Computed values

We ran r2SCAN on Mn3ZnN (space group Pm-3m) (remark: not the ground state; doubtful: it includes the strain energy of another functional's geometry) and found that its formation energy is -0.28 eV/atom.

When Hf2SiN4 (space group #74) is calculated with PBE (remark: doubtful: it includes the strain energy of another functional's geometry), the formation energy is -1.16 eV/atom.

We ran PBE+D4 on rock-salt silver(I) bromide (space group #225) and found that its formation energy is -0.50 eV/atom. When it is measured, the formation enthalpy is -100.37 kJ/mol (298 K).

When the rubidium iron zirconium fluoride Rb2Fe3ZrF12 (space group #12) is calculated with PBE+U, the formation energy is -3.13 eV/atom.

When BaCaSi4 (space group P2/m) is calculated with PET-OMAD-S (machine-learned potential), the formation energy is -0.40 eV/atom.

When VTa5C3N3 (space group #44) is calculated with PBEsol, the formation energy is -0.75 eV/atom.

We ran rev-vdW-DF2 on the lead zinc sulfide PbZnS2 (space group #156) and found that its formation energy is -0.61 eV/atom.

We ran PBEsol on ordered W0.25Mo0.75O3 (space group #6) (remark: doubtful: it includes the strain energy of another functional's geometry) and found that its formation energy is -2.03 eV/atom.

When In3AuPAs3 (space group #38) is calculated with SevenNet-l3i5 (machine-learned potential), the formation energy is -0.10 eV/atom.

When ordered Ga0.25Al0.75Sb (space group #24) is calculated with LDA, the formation energy is -0.13 eV/atom.

We ran vdW-DF-C09 on ordered Sn1.5Ge0.5C (space group #44) and found that its formation energy is 0.69 eV/atom.

We ran PBE on ordered Ba0.5Sr0.5Bi2O6 (space group #10) and found that its formation energy is -1.38 eV/atom.

When the lanthanum nickel gallium antimonide La2NiGaSb4 (space group #115) is calculated with r2SCAN, the formation energy is -0.74 eV/atom.

We ran r2SCAN on the yttrium gold oxide Y2AuO4 (space group #139) (remark: doubtful: it includes the strain energy of another functional's geometry) and found that its formation energy is -2.60 eV/atom.

We ran PBE on the ruthenium cobalt nickel silicide Ru2CoNiSi8 (space group #10) (remark: doubtful: it includes the strain energy of another functional's geometry) and found that its formation energy is -0.33 eV/atom.

We ran LDA on ordered Ta0.5Nb0.5As0.25P0.75 (space group #5) and found that its formation energy is -0.97 eV/atom.

When ordered GaP0.375As0.625 (space group #38) is calculated with LDA, the formation energy is -0.36 eV/atom.

When the bismuth vanadium selenide BiVSe4 (space group #11) (P21/m starting geometry) is calculated with LDA, the formation energy is -0.24 eV/atom.

We ran PET-MAD-S 1.6 (machine-learned potential) on gallium antimonide (GaSb) (space group #221) and found that its formation energy is 0.28 eV/atom. Experiment gives GaSb (ZnS type, F-43m) a formation enthalpy of -41.7 kJ/mol (298 K).

When B2 barium sulphide is calculated with vdW-DF-cx, the formation energy is -2.28 eV/atom. As measured, BaS (NaCl type (B1), Fm-3m) has a formation enthalpy of -440 kJ/mol (298 K).

We ran PBEsol on LN (LiNbO3) (space group #148) (ordering with R3 symmetry, 57% of pairs unlike) and found that its formation energy is -2.56 eV/atom. Experiment gives LiNbO3 (R3c) a formation enthalpy of -2.774 eV/atom.

We ran vdW-DF2 on ordered W0.5Mo0.5Te2 (space group #164) and found that its formation energy is -0.01 eV/atom.

When GeY2S4 (space group #119) is calculated with PBEsol, the formation energy is -1.54 eV/atom.

We ran PBE on the niobium iron germanide NbFe6Ge6 (space group #191) and found that its formation energy is -0.18 eV/atom.